Simulation summary

Calculations on Mn incorporated on the Hf sublattice in monoclinic hafnium dioxide in No. 14 (net spin 5 μB at charge +2 and 4 μB at charge +1) with DD-r2SCAN (remark: the spin is unsure; the host also self-traps holes; such values missed their lab check) yield a vertical photoionization energy (hole release from charge +2) of 1.91 eV.